Computed values

compound & space group & method & remark & energy of mixing from RaTiO3 and RaZrO3 in the Pm-3m structure [meV/atom] \\
\hline
Ra₂ZrTiO₆ & Fm3̄m, no. 225 & PBEsol & doubtful: the cell and its end members may not have kept one structure & -5.077 \\